{"formula": "rhombohedral FeF3", "sg": "R-3c", "xc": "HISS", "remark": "not the ground state", "Γ-point frequency of the computational cell's topmost phonon branch [cm^-1]": 676.6, "maximum local spin moment [μ_B]": 4.366, "expt.": "ordered moment 4.45 μB (rhombohedral, for Fe, neutron diffraction)"}
{"formula": "Cs2NaIrO6", "sg": "Fm-3m", "xc": "GGA-PBEsol", "Poisson's ratio νH in the Hill approximation": 0.277, "aggregate compressional wave velocity VP [km/s]": 3.501, "transverse sound velocity vt of the polycrystalline aggregate [km/s]": 1.946, "elastic Debye temperature θD [K]": 256.4}
{"formula": "NbNi", "sg": "P4/nmm", "xc": "r²SCAN", "volume [Å³/atom]": 14}
{"formula": "TiAlSb", "sg": "P4/nmm", "xc": "r²SCAN", "ΔHf [eV per atom]": -0.3}
{"formula": "HgZn4STe4", "sg": "I-4", "xc": "MACE-MPA-0 (machine-learned potential)", "lowest zone-center optical phonon frequency (negative if imaginary) [cm^-1]": 41.92}
{"formula": "Sr2P", "sg": "I41/amd", "xc": "r²SCAN", "electronic DOS in a window of about ±0.2 eV centered on the Fermi energy [states/eV per atom]": 0.779, "intraband plasma frequency ωp (isotropic average) [eV]": 1.512, "free-carrier plasma energy in the ab plane [eV]": 1.480, "Drude plasma energy ħω_p along the c axis [eV]": 1.574, "directionally averaged resistivity–mean free path product [10⁻¹⁶ Ω m²]": 49.36, "(ρλ)_ab [10⁻¹⁶ Ω m²]": 46.51}
{"formula": "Sc6Si2TeSe3", "sg": "C2", "xc": "r²SCAN+SOC", "electronic DOS in a window of about ±0.4 eV centered on the Fermi energy [states/eV per atom]": 0.362, "ΔE_mix vs. Immm Sc3SiSe2 and Immm Sc3SiTe2 [meV/atom]": 13.17}
{"formula": "VAg2", "sg": "Cmcm", "xc": "GGA-PBEsol", "remark": "not the ground state", "ΔHf [eV per atom]": 0.4}
{"formula": "ZnPt2In", "sg": "Pmm2", "xc": "HSE", "bulk modulus B0 [GPa]": 166}
{"formula": "Sr3LaFe4C4", "sg": "I4mm", "xc": "GGA-PBEsol", "ΔHf [eV per atom]": -0.2}
{"formula": "TiSiO4", "sg": "I-4", "xc": "SevenNet-0 (machine-learned potential)", "volume [Å³/atom]": 21}
{"formula": "AgLaPt", "sg": "P4/nmm", "xc": "rVV10", "electronic DOS in a window of about ±0.2 eV centered on the Fermi energy [states/eV per atom]": 0.462}